Computed values

NiPO3 (space group C2/m), sheet, 1 layer | HSEsol (remark: not the ground state) | largest local spin magnetic moment μ_spin: 1.713 Bohr magnetons
trigonal ScGaN2 (space group No. 156), (11-20)-oriented surface, 8.4 Å film | GGA-PBEsol | surface energy σ: 1.45 J/m^2
monoclinic Bi2Sb2Se3STe2 (space group No. 6), sheet, 1 layer | PBE+D3(BJ) (remark: doubtful) | electron affinity: 4.60 eV
La2PI2 (space group P-3m1), sheet, 1 layer | PBE+D3 | density of electronic states g(E) within roughly 0.2 eV on either side of the Fermi level: 0.362 states/eV per atom
hexagonal TaNbN2 (space group No. 174), W on the Ta site (3-fold site), 16.7% W | r²SCAN | a: 5.215 Å | unit cell dimension c: 5.815 Å | ⟨d⟩ from the doped site to its 3 NNs: 1.999 Å | ΔV/V (per-atom volumes): -0.363 %
monoclinic GaAl (space group No. 12), (100)-oriented surface, 14.2 Å film | GGA-PBEsol | surface energy σ: 0.70 J/m^2
orthorhombic PdPtSi2 (space group No. 26) | MACE-MPA-0 (machine-learned potential) | G_VRH: 62.73 GPa | VRH Young's modulus: 167.2 GPa | largest normal-mode wavenumber at the simulation cell's Brillouin-zone center: 347.9 1/cm
argutite (GeO2), (100)-oriented surface, 4.4 Å film | HSE06@PBE | electron affinity: 5.74 eV
monoclinic NaLiSi4N6 (space group No. 8) | GGA-PBEsol | static k value: 8.9
MnFe2Co (space group Imma) | GGA-PBEsol | total magnetic moment per atom: 1.99 Bohr magnetons per atom
2H-WTe2 (space group No. 194) | DFT-LDA | average volume per atom: 23.9 Å³/atom
HfTiO4 (space group P-421m), (001) surface, 12.3 Å film | GGA-PBEsol | surface energy σ: 1.83 J/m^2